Calculated properties

Calculations on PbCdCl6 (R-3) with DFT (PBEsol) yield a shear modulus (Hill average) of 12.56 GPa, a Young's modulus (Hill average) of 31.87 GPa, an elastic constant C11 of 34.70 GPa, an elastic constant C12 of 10.87 GPa and an elastic constant C13 of 18.76 GPa.